ordered Rb0.75Li0.25NbP2O8 (space group P1) by HSE => volume 16.5 Å³/atom
Sr3Sc2O6 (strontium scandium oxide) (space group I4/mmm), start: r²SCAN by G0W0 from r2SCAN => least direct gap by G0W0 from r2SCAN 4.67 eV, excess of the least direct gap over the band gap by G0W0 from r2SCAN 0.00 eV